Calculated properties

Q: What does r2SCAN meta-GGA give for LaTa2Ir2 [I4/mmm]?
A: The elastic constant (C11) is 266 GPa, the elastic constant (C12) is 130 GPa, the elastic constant (C13) is 116 GPa, the elastic constant (C33) is 200 GPa, the elastic constant (C44) is 52.5 GPa and the elastic constant (C66) is 71.7 GPa.

Q: What does r2SCAN meta-GGA give for Hf6CuBi2 [P-62m]?
A: The calculated band gap is 0.0 eV.

Task: estimate the r2SCAN meta-GGA result for BaLaIr4Ge4 [P4/mmm].
Answer: reflectance (450 nm) 44 %, reflectance (550 nm) 40 %, reflectance (633 nm) 44 % and reflectance (650 nm) 45 %

Q: What does r²SCAN+rVV10 give for CsScGeS3 [P2_1/m]?
A: The volume is 27 Å³ per atom.

Q: What does HSE06 hybrid DFT give for ZnMn3F8 [C222]?
A: The sizes of the largest moments within atomic spheres (Mn) is 4.29 μB.

Task: estimate the r2SCAN meta-GGA result for Pd3In2Ga2 [Immm].
Answer: wavelength (dip in reflectance) 420 nm and reflectance (dip in reflectance) 46 %

Task: estimate the r²SCAN shifted to the HSE06 gap with spin–orbit coupling result for RbPbScCl6 [P-31c].
Answer: onset of direct absorption at 1 per μm 4.83 eV, calculated onset above band gap 0.00 eV, onset of direct absorption at 10 per μm 4.83 eV, direct absorption at 589 nm 0.00 per μm and efficiency of an ideal solar cell 0.5 μm thick by direct absorption 0.0 %

Task: estimate the r2SCAN meta-GGA result for La2NiPt3Ga4 [P-4m2].
Answer: states at Fermi level with spin-orbit coupling 0.64 per eV per atom

Q: What does r2SCAN meta-GGA give for DyGa [Cmcm]?
A: The colour CIELAB (L*) is 72, the colour CIELAB (a*) is 0.00, the colour CIELAB (b*) is 7 and the colour CIELAB (C*) is 7.

Task: estimate the r2SCAN meta-GGA result for K3ScGe2O7 [P6_3/mmc].
Answer: hole mass (in the ab plane) 1.6 m_e

Q: What does r2SCAN meta-GGA give for SrYAuSi3 [Fmmm]?
A: The energy of formation is -0.7 eV per atom.

Task: estimate the r2SCAN meta-GGA result for AcZnSnH [P3m1].
Answer: field gradient Vzz (Ac) 9.89 ×10²¹ V/m², field gradient's asymmetry (Ac) 0.00, field gradient Vzz (Zn) 2.12 ×10²¹ V/m², field gradient's asymmetry (Zn) 0.00, quadrupole coupling size (Zn) 6.24 MHz and highest NQR line (Zn) 1.87 MHz

Q: What does HSE06 hybrid DFT give for C3H6Cl4N3O2P3 [Cmc2_1]?
A: The calculated band gap is 5.8 eV.

Q: What does r²SCAN with spin–orbit coupling give for GeTaF7 [P2_1]?
A: The valence spin splitting is 16 meV, the conduction spin splitting is 43 meV and the conduction spin splitting coefficient α is 0.21 eV Å.

Q: What does r2SCAN meta-GGA give for Au2AgIn [Fm-3m]?
A: The states at the Fermi level is 0.26 per eV per atom.

Q: What does r2SCAN meta-GGA give for MnCoB2 [Pmn21]?
A: The shear modulus is 161 GPa, the Young's modulus is 401 GPa, the Poisson ratio is 0.24, the density is 7.02 g/cm³, the hydrostatic bulk modulus is 256 GPa and the universal anisotropy index is 0.30.

Q: What does r2SCAN meta-GGA give for Hf2AuZn2 [P4/mbm]?
A: The interband ε2 (0.5 eV) is 50, the interband ε2 (0.75 eV) is 29, the interband ε2 (1 eV) is 24, the interband ε2 (1.25 eV) is 22, the interband ε2 (1.5 eV) is 20 and the interband ε2 (2 eV) is 19.

Q: What does r²SCAN+rVV10 give for CeHICl [P6_3mc]?
A: The distance to the next valence band of its spin is 0.00 eV and the distance to the valence top of the other spin is 1.69 eV.

Task: estimate the r2SCAN meta-GGA result for Mo3ReBe8 [P3m1].
Answer: field gradient Vzz (Re) -3.23 ×10²¹ V/m², field gradient's asymmetry (Re) 0.00, quadrupole coupling size (Re) 151 MHz and highest NQR line (Re) 45.4 MHz

Q: What does r²SCAN+rVV10 give for Cs2GeTeS2 [C2/m]?
A: The volume is 37 Å³ per atom.

Task: estimate the r²SCAN+rVV10 result for C8H24Cl2N2Si4 [P2_1/c].
Answer: electron mass (at 17° from [10−1]) 0.51 m_e, electron mass (along b) 0.57 m_e and electron mass (at 18° from [101]) 0.61 m_e

Task: estimate the r2SCAN meta-GGA result for Sc2ZrZn9 [R-3m] (remark: metallic, and in good metals electrons carry most of the heat).
Answer: bulk over shear modulus 1.83, longitudinal sound speed 5.11 km/s, transverse sound speed 2.87 km/s, mean sound speed 3.20 km/s, Debye temperature 378 K and minimum lattice thermal conductivity 0.95 W/(m K)

Q: What does r²SCAN+rVV10 give for C20H20CoN2O8 [P-1]?
A: The quadrupole coupling size (Co) is 133 MHz and the highest NQR line (Co) is 27.0 MHz.

Q: What does HSE06 hybrid DFT give for CuNiP2O7 [P-1]?
A: The sizes of the largest moments within atomic spheres (Ni) is 1.75 μB and the sizes of the largest moments within atomic spheres (Cu) is 0.79 μB.